Computed values

Cu2ZnGeSe4 (I-4) (-1.5% biaxial strain in the (100) plane) was studied in CHGNet 0.3.0 (machine-learned potential), where its energy relative to the unstrained cell equals 0.762 meV/atom and its mean in-plane stress, positive in tension equals -0.380 GPa.
Pb2HfTiO6 (I4mm) (+2% biaxial strain in the (100) plane) was studied in PET-OMAD-S+D3(BJ) (machine-learned potential), where its energy relative to the unstrained cell equals 7.314 meV/atom and its mean in-plane stress, positive in tension equals 4.434 GPa.
Within PET-OMat-S (machine-learned potential), HfVN2 (P-6m2) (-1.2% biaxial strain in the (0001) plane) is found to have an energy relative to the unstrained cell of 4.454 meV/atom and a mean in-plane stress, positive in tension of -5.970 GPa.
Within PET-OMAD-S (machine-learned potential), A15 Nb3Ga (+1.5% uniaxial strain along [001]) is found to have an energy relative to the unstrained cell of 1.989 meV/atom and a uniaxial stress, positive in tension of 2.452 GPa.
Within DFT (PBEsol), ordered Ga0.5Al0.5As (Cm) (+0.75% uniaxial strain along [100]) is found to have an energy relative to the unstrained cell of 0.478 meV/atom and a uniaxial stress, positive in tension of 0.925 GPa.
Ag2Cu3AuSn2 (Pm) (+1% biaxial strain in the (001) plane, other dimensions held) was studied in CHGNet 0.3.0 (machine-learned potential) (remark: doubtful: it relaxed to a cell whose proportions differ from the given one's by over 8%), where its energy relative to the unstrained cell equals 1.707 meV/atom and its mean in-plane stress, positive in tension equals 1.545 GPa.
ordered W0.375Mo0.625N (P3m1) (+1% biaxial strain in the (0001) plane) was studied in PET-OMat-S (machine-learned potential), where its energy relative to the unstrained cell equals 3.127 meV/atom and its mean in-plane stress, positive in tension equals 4.928 GPa.
Within r2SCAN+D3(BJ), β-Li2SO4 (-2.25% uniaxial strain along [010]) is found to have an energy relative to the unstrained cell of 0.982 meV/atom and a uniaxial stress, positive in tension of -1.218 GPa.
Within DFT (PBEsol), Ge4ScBi3Te10 (Pm) (+1.5% biaxial strain in the (001) plane) (remark: doubtful) is found to have an energy relative to the unstrained cell of 4.157 meV/atom.
anatase TiO2 (-2.25% uniaxial strain along [001]) was studied in GFN1-xTB (tight binding), where its energy relative to the unstrained cell equals 1.207 meV/atom and its uniaxial stress, positive in tension equals -1.700 GPa.
Within PET-OMAD-S+D3(BJ) (machine-learned potential), a 2D form of Bi3Sb3SeS2Te6 (+0.8% biaxial strain in its plane) is found to have an energy relative to the unstrained cell of 0.707 meV/atom and a mean in-plane stress, positive in tension of 0.468 N/m.
tetragonal BiOCl (P4/nmm) (+1.5% uniaxial strain along [110]) was studied in MACE-MPA-0+D3(BJ) (machine-learned potential), where its energy relative to the unstrained cell equals 1.692 meV/atom and its uniaxial stress, positive in tension equals 1.960 GPa.
Within r2SCAN+D3(BJ), WMoSe2Te2 (P-6m2) (+1% biaxial strain in the (0001) plane) is found to have an energy relative to the unstrained cell of 2.562 meV/atom and a mean in-plane stress, positive in tension of 1.858 GPa.
Within rev-vdW-DF2, BN (P-6m2) (-3% biaxial strain in the (0001) plane) is found to have an energy relative to the unstrained cell of 59.02 meV/atom and a mean in-plane stress, positive in tension of -37.95 GPa.
Within PET-OMat-S (machine-learned potential), TiMoSi4 (F222) (+4.5% uniaxial strain along [001], other dimensions held) is found to have an energy relative to the unstrained cell of 31.88 meV/atom and a uniaxial stress, positive in tension of 15.29 GPa.
Ag2PdSn (Pm) (-3% uniaxial strain along [001]) was studied in MACE-MPA-0 (machine-learned potential), where its energy relative to the unstrained cell equals 4.424 meV/atom and its uniaxial stress, positive in tension equals -2.783 GPa.